1. gas-phase reaction SnMe3(NHtBu) → SnMe3(NH2) + Me2C=CH2: transition-state theory on ωB97M-V//PBE0-D3(BJ) (remark: not checked against measurements) log10 of the first-order rate coefficient at the high-pressure limit, in s⁻¹, at 200 °C -16.3, log10 of the first-order rate coefficient at the high-pressure limit, in s⁻¹, at 300 °C -11.1, log10 of the first-order rate coefficient at the high-pressure limit, in s⁻¹, at 400 °C -7.5
2. gas-phase reaction V(OiPr)4 → V(OH)(OiPr)3 + propene: transition-state theory on PBE0-D3(BJ) (remark: not checked against measurements) log10 of the first-order rate coefficient at the high-pressure limit, in s⁻¹, at 200 °C -13.3, log10 of the first-order rate coefficient at the high-pressure limit, in s⁻¹, at 300 °C -8.5, log10 of the first-order rate coefficient at the high-pressure limit, in s⁻¹, at 400 °C -5.1
3. gas-phase reaction GaH2(nPr) → GaH3 + propene: transition-state theory on r2SCAN-D4//PBE0-D3(BJ) (remark: not checked against measurements; the saddle lies below the separated products) log10 of the first-order rate coefficient at the high-pressure limit, in s⁻¹, at 200 °C 0.8, log10 of the first-order rate coefficient at the high-pressure limit, in s⁻¹, at 300 °C 2.9, log10 of the first-order rate coefficient at the high-pressure limit, in s⁻¹, at 400 °C 4.4
4. gas-phase reaction Be(NEtMe)2 → BeH(NEtMe) + MeN=CHMe: transition-state theory on ωB97M-V//PBE0-D3(BJ) (remark: not checked against measurements; the saddle lies below the separated products) log10 of the first-order rate coefficient at the high-pressure limit, in s⁻¹, at 200 °C -4.5, log10 of the first-order rate coefficient at the high-pressure limit, in s⁻¹, at 300 °C -1.4, log10 of the first-order rate coefficient at the high-pressure limit, in s⁻¹, at 400 °C 0.8
5. the gas-phase reaction Pt(MeCp)HMe2 → Pt(MeCp)Me + CH4: transition-state theory on ωB97M(2)//PBE0-D3(BJ) (remark: not checked against measurements; the saddle lies below the separated products; a ground state's spin is unsure) log10 of the first-order rate coefficient at the high-pressure limit, in s⁻¹, at 200 °C 5.3, log10 of the first-order rate coefficient at the high-pressure limit, in s⁻¹, at 300 °C 6.7, log10 of the first-order rate coefficient at the high-pressure limit, in s⁻¹, at 400 °C 7.7
6. gas-phase reaction PH2(iBu) → PH + isobutane: transition-state theory on ωB97M-V//PBE0-D3(BJ) (remark: not checked against measurements; the program warned about an electronic state; the products need a change of spin) log10 of the first-order rate coefficient at the high-pressure limit, in s⁻¹, at 200 °C -14.7, log10 of the first-order rate coefficient at the high-pressure limit, in s⁻¹, at 300 °C -9.8, log10 of the first-order rate coefficient at the high-pressure limit, in s⁻¹, at 400 °C -6.3
7. the gas-phase reaction ZnMe(OtBu) → ZnMe(OH) + Me2C=CH2: transition-state theory on PBE0-D3(BJ) (remark: not checked against measurements) log10 of the first-order rate coefficient at the high-pressure limit, in s⁻¹, at 200 °C -13.6, log10 of the first-order rate coefficient at the high-pressure limit, in s⁻¹, at 300 °C -8.8, log10 of the first-order rate coefficient at the high-pressure limit, in s⁻¹, at 400 °C -5.4
8. gas-phase reaction Cd(OtBu)2 → Cd(OH)(OtBu) + Me2C=CH2: transition-state theory on ωB97M-V//PBE0-D3(BJ) (remark: not checked against measurements) log10 of the first-order rate coefficient at the high-pressure limit, in s⁻¹, at 200 °C -13.5, log10 of the first-order rate coefficient at the high-pressure limit, in s⁻¹, at 300 °C -8.6, log10 of the first-order rate coefficient at the high-pressure limit, in s⁻¹, at 400 °C -5.2
9. the gas-phase reaction TaCl4(NHEt) → TaHCl4 + HN=CHMe: transition-state theory on PBE0-D3(BJ) (remark: not checked against measurements; the saddle lies below the separated products) log10 of the first-order rate coefficient at the high-pressure limit, in s⁻¹, at 200 °C -4.8, log10 of the first-order rate coefficient at the high-pressure limit, in s⁻¹, at 300 °C -1.7, log10 of the first-order rate coefficient at the high-pressure limit, in s⁻¹, at 400 °C 0.5
10. gas-phase reaction Mg(vinyl)2 → MgH(vinyl) + C2H2: transition-state theory on ωB97M(2)//PBE0-D3(BJ) (remark: not checked against measurements) log10 of the first-order rate coefficient at the high-pressure limit, in s⁻¹, at 200 °C -9.0, log10 of the first-order rate coefficient at the high-pressure limit, in s⁻¹, at 300 °C -5.1, log10 of the first-order rate coefficient at the high-pressure limit, in s⁻¹, at 400 °C -2.4
11. gas-phase reaction TiEt(OMe)3 → TiH(OMe)3 + C2H4: transition-state theory on ωB97M-V//PBE0-D3(BJ) (remark: not checked against measurements) log10 of the first-order rate coefficient at the high-pressure limit, in s⁻¹, at 200 °C -5.0, log10 of the first-order rate coefficient at the high-pressure limit, in s⁻¹, at 300 °C -1.9, log10 of the first-order rate coefficient at the high-pressure limit, in s⁻¹, at 400 °C 0.3
12. the gas-phase reaction InCl2(NEtMe) → InHCl2 + MeN=CHMe: transition-state theory on CCSD(T)//PBE0-D3(BJ) (remark: not checked against measurements) log10 of the first-order rate coefficient at the high-pressure limit, in s⁻¹, at 200 °C -3.7, log10 of the first-order rate coefficient at the high-pressure limit, in s⁻¹, at 300 °C -0.7, log10 of the first-order rate coefficient at the high-pressure limit, in s⁻¹, at 400 °C 1.4